First-principles data

crystal, space group, case, functional, remark, result
BiAm, "R3̄m, no. 166", "lead-for-bismuth substitution, 1 out of 14", BEEF-vdW, -, density of electronic states g(E) within roughly 0.4 eV on either side of the Fermi level 1.994 states/eV per atom; total spin moment per cell 0.000 μ_B; largest on-site spin moment 6.589 μ_B
Ni₂CaO₅, "Pmmn, no. 59", -, N12, -, density of electronic states g(E) within roughly 0.4 eV on either side of the Fermi level 0.454 states/eV per atom; degree of spin polarisation around EF -9.57 %; largest on-site spin moment 0.574 μ_B
Ti₂ZrHf₃N₆, "P4/mmm, no. 123", "neutral vacancy on the nitrogen sublattice (next to 2 Hf and 4 Ti), 48-atom supercell", r²SCAN, -, density of electronic states g(E) within roughly 0.4 eV on either side of the Fermi level 0.377 states/eV per atom
Co₃Y₂Ge, "R3̄m, no. 166", "zirconium-for-yttrium substitution, 1 out of 8", r²SCAN, -, density of electronic states g(E) within roughly 0.4 eV on either side of the Fermi level 0.996 states/eV per atom
In₇As₃Sb₄, "C2/m, no. 12", "silicon-for-indium substitution (next to 1 As and 5 Sb), 1 out of 21", mBEEF, -, density of electronic states g(E) within roughly 0.4 eV on either side of the Fermi level 0.490 states/eV per atom
NiTi₅Zr₂Si₈, "Pm, no. 6", "neutral titanium antisite on the silicon site (site 8 of 8), 32-atom supercell", DFT-LDA, -, density of electronic states g(E) within roughly 0.4 eV on either side of the Fermi level 0.631 states/eV per atom
A15 IrTi₃, -, "rhenium-for-iridium substitution, 1 out of 8", r²SCAN+D3(BJ)+SOC, -, density of electronic states g(E) within roughly 0.4 eV on either side of the Fermi level 1.220 states/eV per atom
ZrHf₆C₃N₄, "C2/m, no. 12", "neutral vacancy on the hafnium sublattice (next to 6 C), 42-atom supercell", DFT-LDA, -, density of electronic states g(E) within roughly 0.4 eV on either side of the Fermi level 0.249 states/eV per atom
Ru₃HfC, "Pm3̄m, no. 221", "phosphorus-for-carbon substitution, 1 out of 8", HSE03, -, density of electronic states g(E) within roughly 0.4 eV on either side of the Fermi level 0.254 states/eV per atom
TiHfSSe₃, "P3m1, no. 156", "arsenic-for-selenium substitution (site 6 of 6), 1 out of 18", HSE06+D3(BJ), -, density of electronic states g(E) within roughly 0.4 eV on either side of the Fermi level 0.143 states/eV per atom
Ag₈LaTe₆, "R3̄, no. 148", "antimony-for-silver substitution (7-fold site), 1 out of 16", r²SCAN+rVV10, -, density of electronic states g(E) within roughly 0.4 eV on either side of the Fermi level 0.073 states/eV per atom
Ni₅Pt₃Ge₅Si₃, "Cm, no. 8", "neutral vacancy on the germanium sublattice (site 2 of 4), 32-atom supercell", GGA-PBEsol, "doubtful: the average over energy may be far from the value at the Fermi level itself, and can even change the other way", density of electronic states g(E) within roughly 0.4 eV on either side of the Fermi level 0.332 states/eV per atom
kappa-Mo₄Zr₉O₃, -, -, r²SCAN+D3(BJ)-ATM, -, density of electronic states g(E) within roughly 0.4 eV on either side of the Fermi level 0.637 states/eV per atom
orthorhombic Cu2GeSe3, Imm2, "Sb substituting for Se (next to 3 Cu and 1 Ge), 1 in 15", vdW-DF2, -, density of electronic states g(E) within roughly 0.4 eV on either side of the Fermi level 0.264 states/eV per atom
PdYGe₂, "P2₁/m, no. 11", "hafnium-for-yttrium substitution, 1 out of 8", N12, -, density of electronic states g(E) within roughly 0.4 eV on either side of the Fermi level 0.375 states/eV per atom
Zr₅C₃N₂, "C2/m, no. 12", "titanium-for-zirconium substitution (site 3 of 3), 1 out of 15", r²SCAN, -, density of electronic states g(E) within roughly 0.4 eV on either side of the Fermi level 0.230 states/eV per atom
Ga₄Co₂Hf₃, "P3, no. 143", -, rev-vdW-DF2, -, density of electronic states g(E) within roughly 0.4 eV on either side of the Fermi level 0.506 states/eV per atom
Ta₃Zr₂C₅, "C2/m, no. 12", -, GGA-PBEsol, -, density of electronic states g(E) within roughly 0.4 eV on either side of the Fermi level 0.277 states/eV per atom
Al₄Pd₃PtSr₂, "P4̄m2, no. 115", -, WC, -, density of electronic states g(E) within roughly 0.4 eV on either side of the Fermi level 0.488 states/eV per atom
Ga₈Ag₆Pd₂SrBa₃, "Fmm2, no. 42", -, r²SCAN+SOC, -, density of electronic states g(E) within roughly 0.4 eV on either side of the Fermi level 0.518 states/eV per atom
Sc4Pt2AgCu, R-3m, "neutral Cu-on-Ag antisite, 32-atom cell", HSE, -, density of electronic states g(E) within roughly 0.4 eV on either side of the Fermi level 0.502 states/eV per atom
Pt5NiCu6, Immm, "neutral Cu vacancy (next to 4 Cu, 1 Ni and 7 Pt), 36-atom cell", r²SCAN, -, density of electronic states g(E) within roughly 0.4 eV on either side of the Fermi level 0.858 states/eV per atom; degree of spin polarisation around EF -19.59 %; total spin moment per cell 3.675 μ_B; largest on-site spin moment 0.996 μ_B
ordered W₀.₅Mo₁.₅N, "P4̄m2, no. 115", "neutral molybdenum antisite on the tungsten site, 24-atom supercell", rVV10, -, density of electronic states g(E) within roughly 0.4 eV on either side of the Fermi level 0.616 states/eV per atom
Rh₂MgSrGe₂, "P4mm, no. 99", -, BEEF-vdW, -, density of electronic states g(E) within roughly 0.4 eV on either side of the Fermi level 0.410 states/eV per atom